Simulation summary

Formula, Functional, Remark, E_m of the substitutional Ti–Ru vacancy pair along [0001] [eV], E_m of the substitutional Ti–Ru vacancy pair along [4-510] [eV]
Ti diffusion along the Σ7 (21-30)[0001] symmetric tilt grain boundary in hcp Ru, PBEsol, the same calculation in r2SCAN missed its lab check, 1.95, 2.64